Computed values

Sr₅Ga₂Al₃Sn (P6̄m2) / r2SCAN / formation energy -0.52 eV per atom
CaMg₇Ag₅ (Imm2) / r2SCAN / formation energy -0.17 eV per atom